Formula  Space group  Case  Theory  Distance from H to its nearest atom (at the core) [Å]  Löwdin charge of H (at the core) [e]  Distance of its best site from the core's centre [Å]  Excess Voronoi volume of its best site in the clean core [%]
silver  Fm3̄m, no. 225  interstitial H at the 1/2⟨110⟩ edge dislocation, dislocation with b = 1/2⟨110⟩ lying along ⟨112⟩ in the (111) slip plane, defect–image distance 9.9 Å along the line  GGA-PBEsol  1.98  -0.32  5.3  4.3